Crystal, Symmetry, Case, Functional, Remark, Result
BaNi₂Sb₂, I4/mmm, -, BEEF-vdW, -, calculated energy band gap 0.00 eV
MgCu2SiS2TeSe, Cc, -, MS2, -, calculated energy band gap 0.00 eV
KCaHgSb, P-43m, constrained to the KBaHgSb lattice, TASK, doubtful, hole conductivity effective mass (directional harmonic mean) 1.320 m_0
SbH3, Ama2, -, rev-vdW-DF2, doubtful, lattice parameter along the a axis 7.080 Å; unit cell dimension b 7.346 Å
Pb5ZnSe6, C2/m, -, GFN1-xTB (tight binding), -, cell volume per atom 25.7 Å³ per atom
PbCdSTe, R3m, (0001)-plane biaxial strain: +1.5%, hybrid DFT (HSE06), -, cell volume per atom 27.5 Å³ per atom
ZrRuMnAl, F-43m, "ε_[001] = +0.8%, uniaxial", DFT-PBEsol, -, orbital moment of the most magnetic element 0.072 μB; total energy per atom referenced to zero strain 0.469 meV per atom; σ_uniaxial (tensile > 0) 1.289 GPa
NiMoSb₂, P6₃/mmc, -, BEEF-vdW, -, average DOS within approximately ±0.2 eV of the Fermi level 0.510 states/eV per atom
TaNi₆Cd, P4/mmm, (001)-plane biaxial strain: -3%, LAK, -, average DOS within approximately ±0.2 eV of the Fermi level 0.839 states/eV per atom; total energy per atom referenced to zero strain 14.92 meV per atom; average of the two in-plane principal stresses (tension taken as positive) -6.803 GPa
Sc₉Al₃SO₂, P-3m1, -, DFT-PBEsol, -, bulk modulus B_0 100 GPa
CaYPTe, R3m, -, SG4, -, VRH shear modulus G 39.51 GPa; polycrystalline Young's modulus (Hill) 97.20 GPa; elastic stiffness c11 113.3 GPa; elastic stiffness c12 29.93 GPa; elastic stiffness c13 38.78 GPa
Lu₃CuGeS₇, P6₃, 7.5 GPa, DFT (r2SCAN), -, calculated E_g^dir 2.070 eV
Lu₃MnFeSb₃O₁₄, R-3m, -, DFT (r2SCAN), not the ground state, E_form -2.45 eV per atom
Pd₂AuAgSn₄, P-3m1, -, vdW-DF3-opt2, -, average DOS within approximately ±0.2 eV of the Fermi level 0.380 states/eV per atom
K3Na2AuO2Te, P-4m2, -2% biaxial strain in the (001) plane, hybrid DFT (HSE06), -, calculated E_g^dir 2.884 eV; hole conductivity effective mass (directional harmonic mean) 1.004 m_0; total energy per atom referenced to zero strain 3.669 meV per atom; average of the two in-plane principal stresses (tension taken as positive) -1.128 GPa
NbCr₂Se₅S, Cm, "ε_[010] = +1%, uniaxial", hybrid DFT (HSE06), -, calculated energy band gap 0.00 eV